* Ruddlesden–Popper Ta₂SrK₂O₇: AK13 orientationally averaged electronic relative permittivity ε_r,∞ 3.678, long-wavelength index of refraction (isotropic average) 1.918, extraordinary minus ordinary refractive index -0.128
* SrLaAsS in R3m, +5.4% shear strain between [11-20] and [0001]: PBEsol (remark: doubtful) orientationally averaged electronic relative permittivity ε_r,∞ 9.720, long-wavelength index of refraction (isotropic average) 3.118
* Na2HOBr in P21/m: PBEsol orientationally averaged electronic relative permittivity ε_r,∞ 2.770, long-wavelength index of refraction (isotropic average) 1.664
* Cd₃BeS₂Se₂ in R3m: PBEsol (remark: doubtful) orientationally averaged electronic relative permittivity ε_r,∞ 6.770, long-wavelength index of refraction (isotropic average) 2.602
* MgSbO₃ in R3̄, lattice parameters set to MgBiO₃ values: LDA orientationally averaged electronic relative permittivity ε_r,∞ 5.595, long-wavelength index of refraction (isotropic average) 2.365, extraordinary minus ordinary refractive index -0.072
* YScV2O8 in I-4: r²SCAN orientationally averaged electronic relative permittivity ε_r,∞ 5.059, long-wavelength index of refraction (isotropic average) 2.249, extraordinary minus ordinary refractive index -0.127
* B6Sb5P in P31m, +4.5% shear strain between [11-20] and [0001]: r²SCAN (remark: doubtful) orientationally averaged electronic relative permittivity ε_r,∞ 10.61, long-wavelength index of refraction (isotropic average) 3.257
* AlSiAs in Cm: r²SCAN orientationally averaged electronic relative permittivity ε_r,∞ 9.632, long-wavelength index of refraction (isotropic average) 3.103
* NaK₂N₉ in C2/m: r²SCAN orientationally averaged electronic relative permittivity ε_r,∞ 2.198, long-wavelength index of refraction (isotropic average) 1.482
* ordered CdAl₀.₅In₁.₅O₄ in R3̄m: r²SCAN orientationally averaged electronic relative permittivity ε_r,∞ 4.184, long-wavelength index of refraction (isotropic average) 2.045
* scheelite-type VYO₄ in I4₁/a: r2SCAN+D3(BJ) orientationally averaged electronic relative permittivity ε_r,∞ 4.617, long-wavelength index of refraction (isotropic average) 2.149, extraordinary minus ordinary refractive index -0.092 [observed: VYO4 (I41/amd): refractive index 1.97 (at 800 nm), size of the birefringence 0.2268 (single crystal, at 589 nm, positive uniaxial)]
* ordered Cs₀.₂₅K₀.₂₅Li₀.₅Cl in Cmmm: PBEsol orientationally averaged electronic relative permittivity ε_r,∞ 2.609, long-wavelength index of refraction (isotropic average) 1.615
* BeK₂Rb₂AsP in R3m, ε_[112̄0] = -1%, uniaxial: PBEsol (remark: doubtful) orientationally averaged electronic relative permittivity ε_r,∞ 4.610, long-wavelength index of refraction (isotropic average) 2.147
* HgMg3Se4 in Amm2: r²SCAN orientationally averaged electronic relative permittivity ε_r,∞ 5.401, long-wavelength index of refraction (isotropic average) 2.324
* PdScAs in F4̄3m: PBEsol (remark: doubtful) orientationally averaged electronic relative permittivity ε_r,∞ 19.00, long-wavelength index of refraction (isotropic average) 4.359
* NaKO in P4/nmm: r2SCAN+D3(BJ)-ATM orientationally averaged electronic relative permittivity ε_r,∞ 2.898, long-wavelength index of refraction (isotropic average) 1.702, extraordinary minus ordinary refractive index 0.030